Simulation summary

Formula & Symmetry & System & Theory & Remark & Result \\
\hline
trigonal ordered Sn$_{0.5}$Ge$_{0.5}$Pb$_2$ & P3m1 & - & PBE & - & lowest optical phonon at the zone centre (negative if imaginary) 19.36 cm⁻¹ \\
orthorhombic B$_2$NP & Cmm2 & - & PBEsol0 & - & calculated smallest direct gap 2.614 eV \\
monoclinic lithium iron dioxide & C2/m & - & PBEsol & - & magnetic moment 0.0 μB per atom \\
tetragonal Ba$_2$SrTi$_3$O$_9$ (barium strontium titanium oxide) & P4mm & (100)-plane biaxial strain: +1% & PBE & - & calculated band gap 1.8 eV \\
LiRhCuBi & F-43m & - & PBEsol & - & density 10.04 g/cm³; mean distance to the nearest neighbour 2.738 Å; lattice constant a 6.323 Å; mean distance from the Cu site to its 8 nearest neighbours 2.738 Å \\
tetragonal ordered TlCl$_{0.5}$Br$_{0.5}$ & P4/mmm & - & LDA & - & bulk modulus 35 GPa \\
tetragonal BaPbHf$_2$O$_6$ (barium lead hafnium oxide) & P4/mmm & - & r2SCAN & - & electron effective mass 0.81 electron masses \\
Rb2SnBrClI4 & I4mm & - & r2SCAN & doubtful & hole mass (harmonic mean over directions) 0.838 m_e \\